Computed values

crystal & symmetry & case & theory & remark & result \\
\hline
alpha-Si3N4 & P31c & interstitial Ta & HSE06 & a lower state may be missing; this method missed its lab check on levels & ZPL of the conduction-band-to-defect transition (initial charge state +2) 3.40 eV; relaxation energy E$_{rel}$ (electron capture, initial charge +2) 0.56 eV; mean energy of the phonons coupled to electron capture by a center of charge +2 84 meV; lower bound to the Huang-Rhys S factor for electron capture at a centre in charge state +2 6.7; classical ΔE$_b$ for nonradiative electron capture at charge +2 3.57 eV; luminescence peak if a centre of charge +2 captures an electron radiatively 2.84 eV \\
ordered Hf$_{0.5}$Zr$_{0.5}$O$_2$ & No. 65 & substitutional boron impurity at the zirconium site (B$_{Zr}$) & r2SCAN with HSE06 band edges + a polaron self-interaction correction & this method missed its lab check on levels & ZPL of the conduction-band-to-defect transition (initial charge state 0) 4.27 eV; relaxation energy E$_{rel}$ (electron capture, initial charge 0) 1.50 eV; mean energy of the phonons coupled to electron capture by a center of charge 0 56 meV; lower bound to the Huang-Rhys S factor for electron capture at a centre in charge state 0 26.6; classical ΔE$_b$ for nonradiative electron capture at charge 0 1.28 eV; 300 K emission peak width (FWHM) for capture of a CBM electron by the 0 charge state 0.77 eV \\
3C-silicon carbide & No. 216 & substitutional barium impurity at the silicon site (Ba$_{Si}$) & r2SCAN with HSE06 band edges & - & ZPL of the conduction-band-to-defect transition (initial charge state +2) 1.25 eV; relaxation energy E$_{rel}$ (electron capture, initial charge +2) 0.41 eV; mean energy of the phonons coupled to electron capture by a center of charge +2 67 meV; lower bound to the Huang-Rhys S factor for electron capture at a centre in charge state +2 6.1; classical ΔE$_b$ for nonradiative electron capture at charge +2 0.43 eV; 300 K emission peak width (FWHM) for capture of a CBM electron by the +2 charge state 0.42 eV \\
sphalerite zinc selenide & - & phosphorus interstitial defect (P$_{i}$) & DD-RSH-CAM & a lower state may be missing; a charge may not be stable; this method missed its lab check on levels & zero-phonon line for hole capture in charge state 0 1.73 eV; structural relaxation energy after a defect of charge 0 captures a hole 1.11 eV; PL band maximum ħω_max for radiative capture of a VBM hole in charge state 0 0.61 eV; PL FWHM (300 K, hole capture, initial charge 0) 0.57 eV \\
h-BN & P63/mmc & Ir on B's site & r2SCAN+rVV10 with HSE06 band edges & - & zero-phonon line for hole capture in charge state -1 3.80 eV; structural relaxation energy after a defect of charge -1 captures a hole 0.63 eV; ⟨ħω⟩ (h⁺ capture, initial q = -1) 94 meV; lower bound on the electron–phonon coupling strength (Huang–Rhys S) for hole capture at defect charge -1 6.7; classical barrier height E$_b$ for nonradiative h⁺ capture at q = -1 3.94 eV; PL FWHM (300 K, hole capture, initial charge -1) 0.59 eV \\
alpha-alumina & No. 167 & substitutional copper impurity at the aluminum site (Cu$_{Al}$) & r2SCAN with HSE06 band edges & this method missed its lab check on levels & ZPL of the conduction-band-to-defect transition (initial charge state 0) 4.90 eV; relaxation energy E$_{rel}$ (electron capture, initial charge 0) 1.03 eV; mean energy of the phonons coupled to electron capture by a center of charge 0 84 meV; lower bound to the Huang-Rhys S factor for electron capture at a centre in charge state 0 12.3; classical ΔE$_b$ for nonradiative electron capture at charge 0 3.62 eV; 300 K emission peak width (FWHM) for capture of a CBM electron by the 0 charge state 0.72 eV \\
wurtzite gallium nitride & No. 186 & substitutional palladium impurity at the gallium site (Pd$_{Ga}$) & DD-RSH-CAM & - & zero-phonon line for hole capture in charge state -1 2.39 eV; structural relaxation energy after a defect of charge -1 captures a hole 0.55 eV; ⟨ħω⟩ (h⁺ capture, initial q = -1) 59 meV; lower bound on the electron–phonon coupling strength (Huang–Rhys S) for hole capture at defect charge -1 9.3; classical barrier height E$_b$ for nonradiative h⁺ capture at q = -1 1.55 eV; PL band maximum ħω_max for radiative capture of a VBM hole in charge state -1 1.84 eV \\
molybdenite (molybdenum disulfide) & No. 194 & substitutional iridium impurity at the molybdenum site (Ir$_{Mo}$) & r2SCAN+rVV10 with HSE06 band edges & - & zero-phonon line for hole capture in charge state -1 0.86 eV; structural relaxation energy after a defect of charge -1 captures a hole 0.18 eV; ⟨ħω⟩ (h⁺ capture, initial q = -1) 20 meV; classical barrier height E$_b$ for nonradiative h⁺ capture at q = -1 0.61 eV; PL FWHM (300 K, hole capture, initial charge -1) 0.24 eV \\
MgAl2O4 spinel & Fd-3m & Hf on Al's site & DD-RSH-CAM & a lower state may be missing; this method missed its lab check on levels & zero-phonon line for hole capture in charge state 0 7.76 eV; structural relaxation energy after a defect of charge 0 captures a hole 1.38 eV; ⟨ħω⟩ (h⁺ capture, initial q = 0) 78 meV; lower bound on the electron–phonon coupling strength (Huang–Rhys S) for hole capture at defect charge 0 17.7; classical barrier height E$_b$ for nonradiative h⁺ capture at q = 0 7.35 eV; PL band maximum ħω_max for radiative capture of a VBM hole in charge state 0 6.38 eV \\
anatase (titanium dioxide) & - & substitutional germanium impurity at the titanium site (Ge$_{Ti}$) & DD-RSH-CAM & - & ZPL of the conduction-band-to-defect transition (initial charge state +1) 3.24 eV; relaxation energy E$_{rel}$ (electron capture, initial charge +1) 1.65 eV; mean energy of the phonons coupled to electron capture by a center of charge +1 59 meV; lower bound to the Huang-Rhys S factor for electron capture at a centre in charge state +1 28.1; classical ΔE$_b$ for nonradiative electron capture at charge +1 0.38 eV; luminescence peak if a centre of charge +1 captures an electron radiatively 1.59 eV \\
YAl$_3$N$_4$ & No. 8 & substitutional ruthenium impurity at the aluminum site (Ru$_{Al}$), an ordered alloy, on the 2a site with 4 N neighbours at a mean 1.95 Å & HSE06 & - & zero-phonon line for hole capture in charge state 0 1.92 eV; structural relaxation energy after a defect of charge 0 captures a hole 0.73 eV; ⟨ħω⟩ (h⁺ capture, initial q = 0) 67 meV; lower bound on the electron–phonon coupling strength (Huang–Rhys S) for hole capture at defect charge 0 11.0; classical barrier height E$_b$ for nonradiative h⁺ capture at q = 0 0.48 eV; PL band maximum ħω_max for radiative capture of a VBM hole in charge state 0 1.19 eV \\
ordered GeSe$_{0.75}$S$_{0.25}$ & No. 2 & chlorine interstitial defect (Cl$_{i}$), an ordered alloy & r2SCAN+rVV10 with HSE06 band edges & a lower state may be missing & ZPL of the conduction-band-to-defect transition (initial charge state 0) 1.01 eV; relaxation energy E$_{rel}$ (electron capture, initial charge 0) 0.42 eV; mean energy of the phonons coupled to electron capture by a center of charge 0 21 meV; lower bound to the Huang-Rhys S factor for electron capture at a centre in charge state 0 20.2; classical ΔE$_b$ for nonradiative electron capture at charge 0 0.21 eV; 300 K emission peak width (FWHM) for capture of a CBM electron by the 0 charge state 0.35 eV \\
ordered In$_{0.125}$Al$_{0.875}$N & No. 8 & phosphorus interstitial defect (P$_{i}$), an ordered alloy & HSE06 & a lower state may be missing; this method missed its lab check on levels & ZPL of the conduction-band-to-defect transition (initial charge state +1) 2.46 eV; relaxation energy E$_{rel}$ (electron capture, initial charge +1) 0.73 eV; mean energy of the phonons coupled to electron capture by a center of charge +1 85 meV; lower bound to the Huang-Rhys S factor for electron capture at a centre in charge state +1 8.6; classical ΔE$_b$ for nonradiative electron capture at charge +1 1.03 eV; luminescence peak if a centre of charge +1 captures an electron radiatively 1.73 eV \\
B3 aluminum antimonide & - & substitutional titanium impurity at the aluminum site (Ti$_{Al}$) & r2SCAN+rVV10 with HSE06 band edges & this method missed its lab check on levels & zero-phonon line for hole capture in charge state -1 1.10 eV \\
tetragonal zirconia & - & sodium interstitial defect (Na$_{i}$) & DD-RSH-CAM & a lower state may be missing; this method missed its lab check on levels & zero-phonon line for hole capture in charge state 0 6.10 eV; structural relaxation energy after a defect of charge 0 captures a hole 0.92 eV; ⟨ħω⟩ (h⁺ capture, initial q = 0) 71 meV; lower bound on the electron–phonon coupling strength (Huang–Rhys S) for hole capture at defect charge 0 12.9; classical barrier height E$_b$ for nonradiative h⁺ capture at q = 0 7.33 eV; PL band maximum ħω_max for radiative capture of a VBM hole in charge state 0 5.19 eV \\
CuAu-ordered GaAlAs2 & P-4m2 & Pb on Al's site, an ordered alloy & DD-RSH-CAM & this method missed its lab check on levels & zero-phonon line for hole capture in charge state 0 1.56 eV; structural relaxation energy after a defect of charge 0 captures a hole 0.21 eV; ⟨ħω⟩ (h⁺ capture, initial q = 0) 27 meV; lower bound on the electron–phonon coupling strength (Huang–Rhys S) for hole capture at defect charge 0 7.8; classical barrier height E$_b$ for nonradiative h⁺ capture at q = 0 2.20 eV; PL band maximum ħω_max for radiative capture of a VBM hole in charge state 0 1.35 eV \\